DFT results

[PBEsol] HfZnAl2 (space group I4/mmm): ρ0λ averaged over transport directions = 9.831 10⁻¹⁶ Ω m², product of resistivity and electron mean free path in the ab plane = 9.858 10⁻¹⁶ Ω m², ρλ figure of merit for c-axis transport = 9.775 10⁻¹⁶ Ω m², polycrystalline Poisson's ratio ν (Hill average) = 0.264
[PBEsol] tetragonal PdNiCuSn (space group I4̄m2, no. 119): ρ0λ averaged over transport directions = 9.437 10⁻¹⁶ Ω m², product of resistivity and electron mean free path in the ab plane = 11.64 10⁻¹⁶ Ω m², ρλ figure of merit for c-axis transport = 6.843 10⁻¹⁶ Ω m², polycrystalline Poisson's ratio ν (Hill average) = 0.369, longitudinal sound velocity vl (polycrystalline) = 4.766 km s⁻¹, transverse sound velocity vt of the polycrystalline aggregate = 2.172 km s⁻¹
[PBEsol] WAlN2 (space group P3m1): ρ0λ averaged over transport directions = 11.80 10⁻¹⁶ Ω m², product of resistivity and electron mean free path in the ab plane = 16.15 10⁻¹⁶ Ω m², ρλ figure of merit for c-axis transport = 7.672 10⁻¹⁶ Ω m², polycrystalline Poisson's ratio ν (Hill average) = 0.322, longitudinal sound velocity vl (polycrystalline) = 6.577 km s⁻¹, transverse sound velocity vt of the polycrystalline aggregate = 3.374 km s⁻¹
[PBEsol] tetragonal AgZrPd₂ (space group P4/mmm, no. 123): ρ0λ averaged over transport directions = 15.29 10⁻¹⁶ Ω m², product of resistivity and electron mean free path in the ab plane = 13.34 10⁻¹⁶ Ω m², ρλ figure of merit for c-axis transport = 21.62 10⁻¹⁶ Ω m², polycrystalline Poisson's ratio ν (Hill average) = 0.356
[PBEsol] ScAu2Sn (space group P4/mmm): ρ0λ averaged over transport directions = 9.511 10⁻¹⁶ Ω m², product of resistivity and electron mean free path in the ab plane = 12.84 10⁻¹⁶ Ω m², ρλ figure of merit for c-axis transport = 6.261 10⁻¹⁶ Ω m², polycrystalline Poisson's ratio ν (Hill average) = 0.362, longitudinal sound velocity vl (polycrystalline) = 3.632 km s⁻¹, transverse sound velocity vt of the polycrystalline aggregate = 1.690 km s⁻¹
[PBEsol] tetragonal ScPt₂In (space group I4̄m2, no. 119): ρ0λ averaged over transport directions = 15.17 10⁻¹⁶ Ω m², product of resistivity and electron mean free path in the ab plane = 13.04 10⁻¹⁶ Ω m², ρλ figure of merit for c-axis transport = 22.51 10⁻¹⁶ Ω m², polycrystalline Poisson's ratio ν (Hill average) = 0.363, longitudinal sound velocity vl (polycrystalline) = 4.138 km s⁻¹, transverse sound velocity vt of the polycrystalline aggregate = 1.917 km s⁻¹
[PBEsol] CdY3C (space group Pm-3m): ρ0λ averaged over transport directions = 13.54 10⁻¹⁶ Ω m², polycrystalline Poisson's ratio ν (Hill average) = 0.281, longitudinal sound velocity vl (polycrystalline) = 4.788 km s⁻¹, transverse sound velocity vt of the polycrystalline aggregate = 2.642 km s⁻¹, θD^el = 307.8 K
[PBEsol] cubic YMgLa₂ (space group Fm3̄m, no. 225): ρ0λ averaged over transport directions = 14.06 10⁻¹⁶ Ω m²
[PBEsol] tetragonal BaLuTe₂ (space group P4/mmm, no. 123): ρ0λ averaged over transport directions = 21.10 10⁻¹⁶ Ω m², product of resistivity and electron mean free path in the ab plane = 20.91 10⁻¹⁶ Ω m², ρλ figure of merit for c-axis transport = 21.49 10⁻¹⁶ Ω m², polycrystalline Poisson's ratio ν (Hill average) = 0.298
[PBEsol] GaSbAs2 (space group R-3m): ρ0λ averaged over transport directions = 9.773 10⁻¹⁶ Ω m², product of resistivity and electron mean free path in the ab plane = 10.11 10⁻¹⁶ Ω m², ρλ figure of merit for c-axis transport = 9.156 10⁻¹⁶ Ω m², polycrystalline Poisson's ratio ν (Hill average) = 0.273, longitudinal sound velocity vl (polycrystalline) = 4.455 km s⁻¹, transverse sound velocity vt of the polycrystalline aggregate = 2.490 km s⁻¹
[PBEsol] tetragonal MgSc₂Hf (space group P4/mmm, no. 123): ρ0λ averaged over transport directions = 16.07 10⁻¹⁶ Ω m², product of resistivity and electron mean free path in the ab plane = 12.08 10⁻¹⁶ Ω m², ρλ figure of merit for c-axis transport = 47.35 10⁻¹⁶ Ω m², polycrystalline Poisson's ratio ν (Hill average) = 0.256, longitudinal sound velocity vl (polycrystalline) = 4.521 km s⁻¹, transverse sound velocity vt of the polycrystalline aggregate = 2.591 km s⁻¹
[PBEsol] In2SnSb (space group R3m): ρ0λ averaged over transport directions = 12.36 10⁻¹⁶ Ω m², product of resistivity and electron mean free path in the ab plane = 17.70 10⁻¹⁶ Ω m², ρλ figure of merit for c-axis transport = 7.707 10⁻¹⁶ Ω m², polycrystalline Poisson's ratio ν (Hill average) = 0.396, longitudinal sound velocity vl (polycrystalline) = 2.962 km s⁻¹, transverse sound velocity vt of the polycrystalline aggregate = 1.228 km s⁻¹